DFT results

Crystal; Space group; System; expt.; Theory; Result
Hf3MoRu2; P4/mmm, #123; -; -; r2SCAN; "mass density 13.35 g/cm3; average nearest-neighbor distance ⟨dNN⟩ 2.812 Å; a 3.242 Å; c-axis length 9.859 Å; mean distance between the Hf site and its first-shell neighbors 2.969 Å"
SrPbCu4O4; I-4m2, #119; -; -; HSE06; "mass density 6.801 g/cm3; average nearest-neighbor distance ⟨dNN⟩ 1.964 Å; a 5.518 Å; c-axis length 9.832 Å; average distance between Sr and its 6 nearest neighbours 2.652 Å; average distance between Pb and its 6 nearest neighbours 2.676 Å"
SrNbSbO6; P312, #149; -; -; r2SCAN; "mass density 5.047 g/cm3; average nearest-neighbor distance ⟨dNN⟩ 2.054 Å; a 5.335 Å; c-axis length 5.316 Å; average distance between Sb and its 6 nearest neighbours 1.989 Å; average distance between Nb and its 6 nearest neighbours 1.998 Å"
ordered Li0.5Na0.5AgI2; I-42m, #121; -; -; r2SCAN; "mass density 4.258 g/cm3; average nearest-neighbor distance ⟨dNN⟩ 2.824 Å; a 6.730 Å; c-axis length 12.97 Å; average distance between Ag and its 4 nearest neighbours 2.861 Å; average distance between Na and its 4 nearest neighbours 3.045 Å"
Ca2O2Br3; C2/m; -; -; r2SCAN; "mass density 3.273 g/cm3; average nearest-neighbor distance ⟨dNN⟩ 2.308 Å; a 13.32 Å; unit cell dimension b 4.238 Å; c-axis length 6.515 Å; ∠(a, c) of the conventional cell 103.9 deg"
PdPt2Te3Se3; R3, #146; -; -; r2SCAN; "mass density 8.904 g/cm3; average nearest-neighbor distance ⟨dNN⟩ 2.608 Å; a 6.782 Å; c-axis length 15.68 Å; average distance between Pd and its 6 nearest neighbours 2.633 Å; average distance between Pt and its 6 nearest neighbours 2.619 Å"
CdCl3; C2, #5; -; -; PBEsol; "mass density 2.822 g/cm3; average nearest-neighbor distance ⟨dNN⟩ 2.392 Å; a 11.81 Å; unit cell dimension b 6.112 Å; c-axis length 8.659 Å; ∠(a, c) of the conventional cell 124.5 deg"
Sr4AgAu3Bi4; Cm, #8; -; -; r2SCAN; "mass density 8.703 g/cm3; average nearest-neighbor distance ⟨dNN⟩ 3.030 Å; a 19.48 Å; unit cell dimension b 4.866 Å; c-axis length 8.412 Å; ∠(a, c) of the conventional cell 115.6 deg"
ZnCd2STe2; P3m1; -; -; PBEsol; "mass density 5.516 g/cm3; average nearest-neighbor distance ⟨dNN⟩ 2.615 Å; a 4.316 Å; c-axis length 10.78 Å; avg. NN distance at the Zn site (4 neighbors) 2.567 Å"
Ag3SeF; R3, #146; -; -; r2SCAN; "mass density 6.924 g/cm3; average nearest-neighbor distance ⟨dNN⟩ 2.347 Å; a 6.362 Å; c-axis length 8.655 Å; avg. NN distance at the Se site (6 neighbors) 2.624 Å"
Si4GeC3; P-43m; +1.6% biaxial strain in the (001) plane; -; r2SCAN; "mass density 3.551 g/cm3; average nearest-neighbor distance ⟨dNN⟩ 2.007 Å; min. C–1NN distance 1.976 Å; longest C–neighbour distance in the first coordination sphere 1.983 Å; relative change in the (001) interplanar spacing -1.105 %"
Cu2AgAl3O6; C2/m, #12; -; -; r2SCAN; "mass density 5.558 g/cm3; average nearest-neighbor distance ⟨dNN⟩ 1.899 Å; a 4.947 Å; unit cell dimension b 8.554 Å; c-axis length 6.039 Å; ∠(a, c) of the conventional cell 105.6 deg"
K2TiTaO6; Fm-3m, #225; -; -; r2SCAN; "mass density 5.389 g/cm3; average nearest-neighbor distance ⟨dNN⟩ 2.138 Å; a 7.920 Å; avg. NN distance at the Ti site (6 neighbors) 1.970 Å"
ZnSiO3; R3c; -; ZnSiO3 (ilmenite, R-3): density 5.253 g/cm³ (X-ray density, powder X-ray diffraction); r2SCAN; "mass density 5.612 g/cm3; average nearest-neighbor distance ⟨dNN⟩ 1.817 Å; a 4.845 Å; c-axis length 12.36 Å; avg. NN distance at the Si site (6 neighbors) 1.803 Å"
Hf2Sn2Se5S3; Cm; -; -; r2SCAN+D3(BJ); "mass density 6.030 g/cm3; average nearest-neighbor distance ⟨dNN⟩ 2.613 Å; a 25.52 Å; unit cell dimension b 3.738 Å; c-axis length 6.462 Å; ∠(a, c) of the conventional cell 104.1 deg"
V4C3; C2/m, #12; -; -; r2SCAN; "mass density 5.741 g/cm3; average nearest-neighbor distance ⟨dNN⟩ 1.990 Å; a 10.52 Å; unit cell dimension b 2.934 Å; c-axis length 5.047 Å; ∠(a, c) of the conventional cell 117.0 deg"
Hg3NBr3; Pm, #6; -; -; HSE06; "mass density 7.293 g/cm3; average nearest-neighbor distance ⟨dNN⟩ 2.388 Å; a 6.834 Å; unit cell dimension b 4.066 Å; c-axis length 7.013 Å; ∠(a, c) of the conventional cell 91.56 deg"
Ag5Pt; Cmmm, #65; -; -; r2SCAN; "mass density 12.08 g/cm3; average nearest-neighbor distance ⟨dNN⟩ 2.854 Å; a 4.092 Å; unit cell dimension b 12.15 Å; c-axis length 4.063 Å; avg. NN distance at the Ag site (12 neighbors) 2.878 Å"
Cs2RbAuC4N4; Cc, #9; -; -; r2SCAN; "mass density 3.689 g/cm3; average nearest-neighbor distance ⟨dNN⟩ 1.738 Å; a 14.39 Å; unit cell dimension b 10.00 Å; c-axis length 8.674 Å; ∠(a, c) of the conventional cell 109.8 deg"
Cs2MgC2O6; R-3m, #166; -; -; HSE06; "mass density 3.671 g/cm3; average nearest-neighbor distance ⟨dNN⟩ 1.665 Å; a 5.226 Å; c-axis length 23.53 Å; avg. NN distance at the Cs site (16 neighbors) 3.448 Å"
ordered AlAs0.8Sb0.2; R3m, #160; -; -; r2SCAN; "mass density 3.829 g/cm3; average nearest-neighbor distance ⟨dNN⟩ 2.476 Å; a 4.084 Å; c-axis length 50.11 Å; avg. NN distance at the Al site (4 neighbors) 2.504 Å"
AuLi2PSe4; I-42m, #121; -; -; r2SCAN; "mass density 5.039 g/cm3; average nearest-neighbor distance ⟨dNN⟩ 2.349 Å; a 5.755 Å; c-axis length 11.10 Å; average distance between Li and its 4 nearest neighbours 2.508 Å"
Ti3MgN2; P63/mmc, #194; -; -; r2SCAN; "mass density 4.198 g/cm3; average nearest-neighbor distance ⟨dNN⟩ 2.226 Å; a 3.054 Å; c-axis length 19.19 Å; avg. NN distance at the Mg site (12 neighbors) 3.070 Å"
Mo2B3; Imm2, #44; -; -; r2SCAN; "mass density 7.695 g/cm3; average nearest-neighbor distance ⟨dNN⟩ 1.987 Å; a 3.032 Å; unit cell dimension b 3.083 Å; c-axis length 10.36 Å; mean distance between the Mo site and its first-shell neighbors 2.325 Å"